At the HSE06 level, Si substituting for Al in RhGa4Al in I4/mcm (1 in 4) (remark: doubtful) shows a density of states within about 0.4 eV of the Fermi level of 0.246 states/eV per atom.